Compound & Symmetry & Functional & Average volume per atom [A^3/atom] \\
\hline
monoclinic Ti$_{12}$O$_{25}$ & Cm & r2SCAN meta-GGA & 11.6 \\
tetragonal MgCu$_8$Ca$_7$O$_{16}$ & P$\bar{4}$m2 & HSE06 hybrid DFT & 11.7 \\
monoclinic SnHgAg$_2$Te$_2$Se$_2$ & C2 & r2SCAN+rVV10 & 30.2 \\
monoclinic GaRh$_4$GeAs$_2$ & Pm & r2SCAN+rVV10 & 15.1 \\